Simulation summary

film of ZrO2 on SiO2-covered Si(001), Si dangling bond (backed by two Si and one O) (charge +1; 1.0 Å into the Si from the Si/SiO2 interface at the channel's lower face; nearest its centre are Si at 0.0 Å, O at 1.6 Å and Si at 2.3 Å) in a stack by PBEsol on HSE06 geometries (remark: atoms' shifts narrowly missed their lab check; one small model of the interface) → defect-induced Si 2p BE shift in the initial-state approximation (one atom, 0.0 Å from the defect center) 1.32 eV, defect-induced O 1s BE shift in the initial-state approximation (one atom, 1.6 Å from the defect center) 0.93 eV, defect-induced ΔEB(Si 2p) (initial state, averaged over 2 atoms 2.3 Å from the defect center) 0.61 eV, defect-induced Si 2p BE shift in the initial-state approximation (one atom, 3.0 Å from the defect center) 0.42 eV, defect-induced Si 2p BE shift in the initial-state approximation (one atom, 3.2 Å from the defect center) 0.49 eV, defect-induced Si 2p BE shift in the initial-state approximation (one atom, 3.4 Å from the defect center) 0.39 eV
hydroxylated bixbyite Y2O3(111) surface with 3.1 bridging OH groups per nm², Cl atom (in Cl3Ti; bonded to Ti) of the adsorbed product of the step O-H* + TiCl4 → O-TiCl3* + HCl, coverage 0.52 per nm² by r2SCAN on r2SCAN+rVV10 geometries (remark: the product may have lower forms) → Bader atomic charge q(Cl) in the electronic ground state -0.67 e, Cl Bader charge (core-hole state, incl. hole charge) 0.06 e, number of electrons gained by the adsorbate on core-hole formation from Bader analysis, which overestimates the charge transfer 0.29
alpha-quartz SiO2, S_{O}-S_{O} complex, charge +1, spin 1/2, about C2 symmetry by r2SCAN on HSE06 geometries → sum of O atomic spin populations 0.11 electrons, sum of S atomic spin populations 0.87 electrons, sum of Si atomic spin populations 0.02 electrons
triethylgallium adsorbed on clean Pd(111), coverage 0.95 per nm², intact by r2SCAN+rVV10 (remark: at best metastable, as a reacted form is lower in r2SCAN+rVV10) → surface preparation energy (distortion to the adsorption geometry) 0.01 eV, energy cost of distorting the adsorbate from its free geometry to its adsorbed geometry 0.25 eV, interaction energy of the strained adsorbate and surface in the distortion/interaction analysis -1.94 eV, ΔEc,nl on adsorption (nonlocal dispersion term) -0.82 eV
the reaction Rh(C2H4)2(Cp)* → Rh(C2H4)2* + (Cp)* on Rh(100) by RPBE//rev-vdW-DF2 (remark: the barrier may be too low, as DFT didn't follow the whole path) → apparent activation energy relative to the gas-phase reactant -0.68 eV
the gas-phase dissociative ionization e⁻ + Ti(C5Me5)H3 → Ti(C5Me5)H2 + H⁺ + 2 e⁻ by ωB97M-V//ωB97X-D3(BJ) (remark: not checked against measurements) → thermodynamic threshold (T = 0 K) 15.82 eV
an O vacancy with added F near the interface of amorphous Al2O3 on β-Ga2O3(-201), 1.1 Å into the amorphous Al2O3 from interface 1 by r²SCAN (remark: one site in one model; a lower structure may be missing; not checked against measurements) → binding energy (positive if bound) relative to interstitial F 5.2 Å into the amorphous Al2O3 (Fermi level at the VBM of β-Ga2O3) 3.86 eV
tetragonal BaTiO3 (001) (space group P4mm) grown on SrO-terminated SrRuO3(001) and capped by SrO-terminated SrVO3(001), in short circuit, 17 cation planes thick, ending in TiO2, cubic perovskite SrRuO3 and cubic perovskite SrVO3 strained to fit the film, abrupt single-domain model, polarized away from the top interface, reached by spontaneous reversal from the opposite polarity by r2SCAN+rVV10 (remark: the same calculation in HSE06 missed its lab check; sensitive to spin; a band edge is near the Fermi level in r2SCAN+rVV10, so carriers may spill into the film) → Schottky barrier for electrons ΦBn (P away from the contact) 0.55 eV, electron injection barrier at the electrode to which the polarization points 0.19 eV, hole injection barrier at the electrode from which the polarization points away 1.67 eV, EF − EV at the interface that the polarisation points towards 2.03 eV
hexagonal La2O3 in P-3m1, Co_{La}, net spin 2 μB at charge -2 and 1 μB at charge -3 by HISS (remark: it has rearranged away from the named sites; the host itself traps this carrier about as well; this method missed its lab check) → (3−/2−) defect level above the top of the valence band 5.64 eV, (3−/2−) defect level below the bottom of the conduction band 0.25 eV
α-Al2O3 in R-3c, N_{O}-Ca_{Al} complex, charge +1, spin 1/2, about C1 symmetry, nucleus: Al with 4 O at 1.75 to 2.13 Å and 1 N at 1.88 Å, 1.88 Å from the atom with the most spin by HSE (remark: this charge is never the stable one) → ²⁷Al CQ 8.79 MHz, quadrupole asymmetry parameter 0.80, integrated spin magnetization in the atom's Voronoi volume -0.002 electrons, PAW-sphere s spin population of the atom -0.001 electrons, d-orbital spin population in the atom's PAW sphere 0.001 electrons
GaN, Cd_{Ga}-Cd_{Ga} complex, charge +1, spin 3/2, about C1 symmetry, nucleus: Ga with 4 N at 1.94 Å, 5.18 Å from the atom with the most spin by HSE (remark: the isotropic part lacks core polarization) → ⁶⁹Ga principal hyperfine coupling constant (smallest in magnitude) -30.2 MHz, intermediate-magnitude principal value of the ⁶⁹Ga hyperfine tensor -32.0 MHz, ⁶⁹Ga principal hyperfine coupling constant (largest in magnitude) -32.1 MHz
bare Ru(0001), ordered monolayer of the thiol C6HF5S (R-SH → RS* + ½ H2, R = pentafluorophenyl), 3.17 molecules per nm², 2 per cell by rev-vdW-DF2 (remark: this kind of calculation missed its lab check; such tilts were far too large; a ring has leant over, and binds through its carbons) → average tilt of the tails away from the perpendicular to the surface 43 degrees
tetragonal ordered Mg0.5Zn0.5Se in P-4m2, substitutional vanadium on the Mg site, an ordered alloy by HSE (remark: less sure for a partly filled d or f shell; the host's gap may be too narrow; this method missed its lab check) → (0/+) defect level above the top of the valence band 1.60 eV, (0/+) defect level below the bottom of the conduction band 1.34 eV
pristine Cu(110), ordered monolayer of the amine C6H7N (R-NH2 → RNH2*, R = phenyl), 4.46 molecules per nm², 2 per cell by r2SCAN+rVV10 on rev-vdW-DF2 geometries (remark: not checked against measurements; a thicker slab binds a little more weakly) → average reaction energy per adsorbate (uncoated surface and gas as reference, negative = favourable) -1.15 eV
wet chemical oxidation of the Si-Ge bond in SiGe (cluster model Si(OH)2F-GeH3) by HO2⁻ in water, 3 further explicit waters, etchant at 1 mol/L, multistep oxidation by r2SCAN-D4/SMD//B3LYP-D4 (remark: this method missed its lab check; the vibrations don't confirm a saddle; ωB97M-V's barriers for Ge and SiGe are far above those from measured etch rates) → maximum Gibbs energy rise from the reactants or any minimum to a later transition state at 25 °C 29.8 kJ/mol, decadic logarithm of the Eyring–Polanyi rate per bond in s⁻¹ at 25 °C with etchant at 1 mol dm⁻³ 7.6
Si, Ni_{i}-Ga_{Si} complex, net spin 1 μB at charge 0 and 0 μB at charge -1 by HISS (remark: such values missed their lab check) → ΔE_rel at q = 0, initial geometry q = -1 0.13 eV, dimensionless Huang–Rhys coupling constant S for the defect relaxing in charge state 0 from its charge -1 geometry 6.4, effective vibrational quantum ħΩ at charge 0 along the generalized coordinate Q between charge states 0 and -1 20 meV, ΔE_rel at q = -1, initial geometry q = 0 0.13 eV, dimensionless Huang–Rhys coupling constant S for the defect relaxing in charge state -1 from its charge 0 geometry 6.2, effective vibrational quantum ħΩ at charge -1 along the generalized coordinate Q between charge states 0 and -1 21 meV